{"formula": "H-covered Si(100)-p(2×1) with all dimers doubly occupied (one H per dimer Si)", "case": "surface Si atom (bonded to 3 Si, and to O of the adsorbate; level with the adsorbate-free surface's top heavy atom) beside reacted HCOOH (turned into CH3O2 (with H from the slab, on Si)), coverage 0.85 × 10¹⁴ cm⁻²", "xc": "r2SCAN ΔSCF on r2SCAN+rVV10 geometries", "remark": "other products may be lower", "Si 2p3/2 binding energy (referenced to the vacuum level of the adsorbate-free surface, calibrated to one measured line) [eV]": 104.73, "ΔBE(Si 2p3/2) vs. the substrate peak [eV]": 0.88, "initial-state Si 2p3/2 chemical shift referenced to the substrate signal [eV]": 0.53, "relaxation contribution to the Si 2p3/2 chemical shift with respect to the substrate peak [eV]": 0.35}